At the hybrid DFT (HSE06) level, Mg₃Zr₂ (No. 166) shows a near-Fermi-level density of states (DOS, window half-width ≈ 0.4 eV) of 0.522 states/eV per atom.
According to DFT-PBEsol, HfPt₄Ni₃ (No. 12) (remark: doubtful: it relaxed to a cell whose proportions differ from the given one's by over 8%) has a near-Fermi-level density of states (DOS, window half-width ≈ 0.4 eV) of 1.136 states/eV per atom, a spin polarization near the Fermi level of -24.58 % and a largest atomic spin magnetic moment of 0.447 Bohr magnetons.
According to DFT-PBEsol, Zn substituting for Fe in CaIrFeGe2 (I-4m2) (1 in 5) has a near-Fermi-level density of states (DOS, window half-width ≈ 0.4 eV) of 0.626 states/eV per atom, a net spin magnetic moment per cell of 0.000 Bohr magnetons and a largest atomic spin magnetic moment of 0.000 Bohr magnetons.
At the r2SCAN+D3(BJ) level, Mg6RhAg2 (P-3m1) shows a near-Fermi-level density of states (DOS, window half-width ≈ 0.4 eV) of 0.340 states/eV per atom.
According to r2SCAN+rVV10, the point defect Ir_Pt in Pt₂CuAl₂ (No. 127) (sublattice concentration 1/12) has a near-Fermi-level density of states (DOS, window half-width ≈ 0.4 eV) of 0.225 states/eV per atom.
At the DFT (LDA) level, ScTiNi₆ (No. 123) shows a near-Fermi-level density of states (DOS, window half-width ≈ 0.4 eV) of 0.834 states/eV per atom.
According to DFT-PBEsol, Hf₃Zr₃CoAl₂ (No. 189) has a near-Fermi-level density of states (DOS, window half-width ≈ 0.4 eV) of 0.970 states/eV per atom.
At the DFT-PBEsol level, YPt₂Si (No. 62) shows a near-Fermi-level density of states (DOS, window half-width ≈ 0.4 eV) of 0.374 states/eV per atom.
At the DFT (r2SCAN) level, the neutral point defect W_Mn (site 4 of 4) in W₃MoMn₈ (No. 156) (calculated in a cell of 36 atoms) shows a near-Fermi-level density of states (DOS, window half-width ≈ 0.4 eV) of 1.178 states/eV per atom.
According to BEEF-vdW, Sr2AgPdAu8 (P-6m2) (remark: doubtful) has a near-Fermi-level density of states (DOS, window half-width ≈ 0.4 eV) of 0.320 states/eV per atom.
According to DFT-PBEsol, the neutral point defect V_Nb (site 1 of 2) in ZrNb₃N₄ (No. 187) (calculated in a cell of 32 atoms) has a near-Fermi-level density of states (DOS, window half-width ≈ 0.4 eV) of 0.310 states/eV per atom.
At the hybrid DFT (HSE06) level, the point defect Pb_Sn (site 1 of 2) in La₈Sn₅P (No. 82) (sublattice concentration 1/10) shows a near-Fermi-level density of states (DOS, window half-width ≈ 0.4 eV) of 0.554 states/eV per atom.
At the HSE03 level, the neutral point defect V_Ca in CaPt₃B (No. 6) (calculated in a cell of 30 atoms) shows a near-Fermi-level density of states (DOS, window half-width ≈ 0.4 eV) of 0.307 states/eV per atom.
According to HSEsol, Pd substituting for Au (next to 6 Al and 3 Sc) in ScAuAl (P-62c) (1 in 12) (remark: doubtful: the cells may differ in a second way, such as a distortion that only some of them made, so their differences needn't come from the stated change) has a near-Fermi-level density of states (DOS, window half-width ≈ 0.4 eV) of 0.207 states/eV per atom.
At the DFT (LDA) level, the point defect Sr_La in LaIr₂Zn₂B (No. 123) (sublattice concentration 1/4) shows a near-Fermi-level density of states (DOS, window half-width ≈ 0.4 eV) of 0.295 states/eV per atom.
According to DFT-PBEsol, the neutral point defect V_La in LaNi₄Zn₂ (No. 139) (calculated in a cell of 28 atoms) has a near-Fermi-level density of states (DOS, window half-width ≈ 0.4 eV) of 1.027 states/eV per atom.
According to DFT-PBEsol, CrIr₅ (No. 65) has a near-Fermi-level density of states (DOS, window half-width ≈ 0.4 eV) of 0.864 states/eV per atom, a spin polarization near the Fermi level of 14.41 % and a largest atomic spin magnetic moment of 1.069 Bohr magnetons.
According to r2SCAN+rVV10, the neutral point defect Pd_Se (site 3 of 3) in Ta₂PdSe₆ (No. 12) (calculated in a cell of 27 atoms) (remark: doubtful: the average over energy may be far from the value at the Fermi level itself, and can even change the other way) has a near-Fermi-level density of states (DOS, window half-width ≈ 0.4 eV) of 0.189 states/eV per atom.
According to DFT (r2SCAN), the neutral point defect V_Ca in Ca₂Pt₄CuGe₃ (No. 115) (calculated in a cell of 30 atoms) has a near-Fermi-level density of states (DOS, window half-width ≈ 0.4 eV) of 0.464 states/eV per atom.
At the HISS level, BaLaTe₂ (No. 123) shows a near-Fermi-level density of states (DOS, window half-width ≈ 0.4 eV) of 0.375 states/eV per atom.
According to DFT (r2SCAN), Hf3Zr2C3N2 (P1) has a near-Fermi-level density of states (DOS, window half-width ≈ 0.4 eV) of 0.210 states/eV per atom.
At the DFT (r2SCAN) level, the point defect Au_Pt in Hf₆PtGe₂ (No. 157) (sublattice concentration 1/6) shows a near-Fermi-level density of states (DOS, window half-width ≈ 0.4 eV) of 0.768 states/eV per atom.
At the DFT (r2SCAN) level, the neutral point defect V_Mn in HfMnPd₆ (No. 123) (calculated in a cell of 32 atoms) shows a near-Fermi-level density of states (DOS, window half-width ≈ 0.4 eV) of 0.713 states/eV per atom, a spin polarization near the Fermi level of -2.11 %, a net spin magnetic moment per cell of 14.09 Bohr magnetons and a largest atomic spin magnetic moment of 4.355 Bohr magnetons.
At the hybrid DFT (HSE06) level, Sb substituting for Sn (site 3 of 3) in Cu4Sn3Bi (Pmm2) (16.7% Sb) shows a near-Fermi-level density of states (DOS, window half-width ≈ 0.4 eV) of 0.305 states/eV per atom.